TiO2(B) (C2/m), +0.75% biaxial strain in the (100) plane by GGA-PBEsol -> hole eff. mass (directional harmonic avg.) 3.382 m_0, E_strain 1.126 meV/atom, mean in-plane normal stress in the tension-positive convention 2.173 GPa [experiment: unstrained TiO2 (anatase, I41/amd): hole mass 0.8 m_e]
zinc-blende carborundum by GGA-PBE -> hole eff. mass (directional harmonic avg.) 0.500 m_0 [experiment: hole mass 0.45 m_e (3C)]
AgYOS (P3m1) by GGA-PBEsol -> hole eff. mass (directional harmonic avg.) 0.956 m_0
CsTlCl3 (Fm-3m), +2% uniaxial strain along [111] by r2SCAN meta-GGA -> hole eff. mass (directional harmonic avg.) 0.616 m_0, E_strain 0.336 meV/atom, longitudinal stress in uniaxial tension (+) or compression (−) 0.139 GPa
thiospinel zinc thiochromite by r2SCAN meta-GGA -> hole eff. mass (directional harmonic avg.) 1.973 m_0, highest spin moment of any atom 2.770 Bohr magnetons
ordered In0.5Al0.5P0.5As0.5 (R3m) by DFT-LDA -> hole eff. mass (directional harmonic avg.) 0.158 m_0
TiBr4 (C2/c), +1.2% biaxial strain in the (001) plane by PBE+D3(BJ) (remark: doubtful) -> hole eff. mass (directional harmonic avg.) 0.951 m_0
GeSi5C5Sn (R3), +1% biaxial strain in the (0001) plane by GGA-PBE -> hole eff. mass (directional harmonic avg.) 0.596 m_0, E_strain 3.340 meV/atom, mean in-plane normal stress in the tension-positive convention 4.154 GPa